Compound  Symmetry  Case  Functional  Remark  Result
RuIr  Pmma  (001) surface, 18.8 Å film  DFT-LDA  -  computed bandgap 0.0 eV
calcium zirconium nickel antimonide CaZrNi2Sb2  R3m, no. 160  -  SevenNet-l3i5 (machine-learned potential)  -  Hill shear modulus 34.20 GPa; aggregate Young's modulus Y (VRH) 90.57 GPa; C11 136.6 GPa; C12 67.06 GPa; C13 65.66 GPa; C33 107.6 GPa
ordered In0.5Al0.5P  Aem2, no. 39  neutral Al self-interstitial (Al_i), 32-atom host supercell, chemical potentials taken from the elemental phases  optB88-vdW  doubtful: it includes the strain energy of another functional's geometry  E_f 3.6 eV
TaW3Mo4 intermetallic  Immm, no. 71  (010) facet, 6.7 Å slab  HSE06 hybrid DFT  -  electronic DOS in a window of about ±0.2 eV centered on the Fermi energy 0.719 states/eV per atom
MnSb4Se7  C2/m, no. 12  S-on-Se substitution (S_Se) (next to 1 Mn and 3 Sb), sublattice concentration 1/21  r2SCAN meta-GGA  not the ground state; doubtful: the cells may differ in a second way, such as a distortion that only some of them made, so their differences needn't come from the stated change  computed largest E_g near the Fermi energy 0.538 eV; computed energy gap between occupied and unoccupied states 0.538 eV
ordered PtSe1.6Te0.4  P-3m1, no. 164  neutral Pt self-interstitial (Pt_i), periodic cell with 45 atoms  HISS  -  electronic DOS in a window of about ±0.4 eV centered on the Fermi energy 0.170 states/eV per atom
TiBi4  C2/c  Zr substituting for Ti, 1 in 6  r2SCAN+SOC  -  electronic DOS in a window of about ±0.4 eV centered on the Fermi energy 0.678 states/eV per atom
CdZn2S2Se  R3m  (11-20) surface, 9.8 Å film  r2SCAN+D4  -  CBM depth below vacuum 3.7 eV